Task: estimate the GGA-PBEsol result for Cu replacing Fe (Cu(Fe)) in FeNiSnO4 in Imma (site fraction 1/4).
Answer: substitution energy E_sub -0.04 eV

Q: What does HISS give for neutral antisite As on the Ga sublattice (As(Ga)) (site 3 of 4) in Ga4Al3P4As3 in R3m (42-atom supercell)?
A: The calculated largest energy gap near the Fermi level is 0.789 eV and the calculated energy gap between occupied and unoccupied states is 0.789 eV.